At the DD-r2SCANH level, tetragonal Si₃₉C₄₁ [I-4m2] shows a lowest direct band-to-band transition energy minus band gap in DD-r2SCANH of 0.00 eV.
According to r2SCAN+rVV10, L21 Ni₂NbSn has a volumetric mass density of 9.49 g/cc, an E_hull (compound itself excluded from the hull) of 70 meV/atom, a cohesive energy of the solid of 5.24 eV/atom and a DOS(E_F) of 0.51 per eV per atom. As measured, Ni2NbSn (Fm-3m) has a density of 9.34 g/cm³ (AlCu2Mn type, powder, X-ray density).
According to r²SCAN, a chalcopyrite zinc silicon arsenide(101) slab [I-42d] has a surface formation energy of 0.85 J/m².
At the r2SCAN+rVV10 level, triclinic NiSnF₈ [P-1] shows a volume of 12.1 A^3/atom.
At the r²SCAN level, a monoclinic Al₂Si₂O₇(001) slab [P2₁/c] shows a surface formation energy of 1.49 J/m².
According to r²SCAN, TlTa2S4 [Pmc21] has a volume of 22.7 A^3/atom.
At the r²SCAN level, cubic Mn₆Zn₂BN [Fm-3m] shows a maximum atomic magnetic moment μ_max of 3.18 μB, a net magnetization of 0.00 T, an absolute spin polarisation at the Fermi level of 0.00 % and a min(E_non-FM) − E_FM of -73 meV per magnetic atom.
At the HSE06 level, orthorhombic InAl₂N₃ [Cmc2₁] shows a computed direct gap E_g^dir of 3.51 eV and a computed band gap with SOC of 3.51 eV.
At the r²SCAN level, WIr8Tl [Cmcm] shows a volume of 16.0 A^3/atom.
According to r2SCAN+U, triclinic NiNb₇V₇AsO₃₂ [P1] has a volume of 10.6 A^3/atom.
According to HSE06, monoclinic YBiO₄ [P2/c] has a computed direct gap E_g^dir of 2.21 eV and a computed band gap with SOC of 2.19 eV.
According to r²SCAN, monoclinic Hf₂N₂Po [C2/c] has a shear modulus G of 38 GPa and a Young's modulus (Y) of 99 GPa.
At the r²SCAN level, Li2IrO3 [C2/m] shows an incompressibility of 128 GPa.
At the r2SCAN+rVV10 level, Cu(BF4)F2 [C2/m] shows a formation energy of -2.33 eV/atom.
According to r2SCAN+U+rVV10, a CdI2-type nickel dioxide(0001) slab (no spin) has a surface formation energy of 0.20 J/m².
According to r²SCAN, monoclinic In₅Te [Cm] has a computed VBM–CBM gap of 0.00 eV.